Task: estimate the DFT-HSE06 result for a Rh dopant on a Ge site in kesterite-type Cu2ZnGeTe4 (1 in 4).
Answer: calculated gap between the highest occupied and lowest unoccupied levels 0.000 eV